When the neutral tin vacancy (Vac_Sn) in SnV3 (Pm-3n, no. 223) (at the Sn-rich extreme) is calculated with r2SCAN, the formation energy of the unrelaxed defect is 4.41 eV.
We ran r2SCAN on the neutral antimony vacancy (VSb) in Zr5GeSb3 (P6_3/mcm, no. 193) (at the Sb-rich extreme) and found that its formation energy of the unrelaxed defect is 3.61 eV.
When a neutral Ge vacancy in Zn2Ge3O8 (P4332) (Ge-rich) is calculated with r2SCAN, the formation energy of the unrelaxed defect is 12.04 eV and the net magnetic moment change Δμ is 2 Bohr magnetons.
We ran r2SCAN on a neutral Bi vacancy in Sr2Bi2O7 (Imma) (site 4b at 0 0 0.5, Bi-rich) and found that its formation energy of the unrelaxed defect is 12.23 eV.
We ran r2SCAN on the neutral silicon vacancy (VSi) in monoclinic Cu2SiS3 (at the Si-rich extreme) and found that its formation energy of the unrelaxed defect is 3.65 eV.
We ran r2SCAN on the neutral gallium vacancy (VGa) in chalcopyrite copper gallium diselenide (at the Ga-rich extreme) and found that its formation energy of the unrelaxed defect is 2.88 eV.
When the neutral silver vacancy (VAg) in Zn9Ag2Sr3 (Immm, no. 71) (at the Ag-rich extreme) is calculated with r2SCAN, the formation energy of the unrelaxed defect is 1.20 eV.
We ran r2SCAN on the neutral ruthenium vacancy (VRu) in yttrium ruthenate (Fd-3m, no. 227) (at the Ru-rich extreme) and found that its formation energy of the unrelaxed defect is 6.82 eV.
When a neutral Ta vacancy in Ta4Co2C (Fd-3m) (site 16c at 0 0 0, Ta-rich) is calculated with r2SCAN, the formation energy of the unrelaxed defect is 3.94 eV.
We ran r2SCAN on the neutral zinc vacancy (VZn) in ZnCu6O8 (Fm-3m, no. 225) (at the Zn-rich extreme) and found that its formation energy of the unrelaxed defect is 5.49 eV.
When the neutral zirconium vacancy (VZr) in ZrHf3O8 (I-42m, no. 121) (at the Zr-rich extreme) is calculated with r2SCAN (remark: Another defect let the crystal relax to a form that is 22 meV per atom lower, so the crystal is unstable at 0 K, and these numbers are for the undistorted form), the formation energy of the unrelaxed defect is 18.20 eV and the net magnetic moment change Δμ is 2 Bohr magnetons.
We ran r2SCAN on the neutral tantalum vacancy (VTa) in MoSi2-type Ni2Ta (at the Ta-rich extreme) and found that its formation energy of the unrelaxed defect is 4.40 eV.
When the neutral platinum vacancy (VPt) in PtZnLa2O6 (P2_1/c, no. 14) (at the Pt-rich extreme) is calculated with r2SCAN, the formation energy of the unrelaxed defect is 7.71 eV.
We ran r2SCAN on the neutral bismuth vacancy (VBi) in CuBiO3 (Pnma, no. 62) (at the Bi-rich extreme) and found that its formation energy of the unrelaxed defect is 8.46 eV.
We ran r2SCAN on a neutral Si vacancy in Cu3Si (Pmmn) (Si-rich) and found that its formation energy of the unrelaxed defect is 1.36 eV.
We ran r2SCAN on the neutral titanium vacancy (VTi) in SnTi9O20 (C2/m, no. 12) (4i site at (0.4, 0, 0.91), Ti-rich conditions) and found that its formation energy of the unrelaxed defect is 17.48 eV and its net magnetic moment change Δμ is 2 Bohr magnetons.